crystal  system  theory  remark  lattice constant a [Å]
Dy-doped rocksalt GaN with 8.33% of the cation sites substituted  zero stress, one Ga₄₄Dy₄N₄₈ special quasirandom structure (SQS)  GGA-PBEsol  not checked against measurements  4.293